r2SCAN+rVV10 predicts that a surface Si atom (bonded to O and 2 C, and to O of the adsorbate; 1.3 Å below the adsorbate-free surface's top heavy atom) beside reacted MeCHO (turned into C3H7O (with CH3 from the slab, on Si)) on α-cristobalite SiO2(101) surface with 2.4 OSi(CH3)3 and 2.4 OH groups per nm² (surface concentration Γ = 0.61 nm⁻²) (remark: one of several forms of this termination; other products may be lower) has a bond length Si-O of 1.63 Å, a shortest bond length Si-C of 1.85 Å, a longest bond length Si-C of 1.86 Å and a bond length Si-O (to the adsorbate) of 1.66 Å.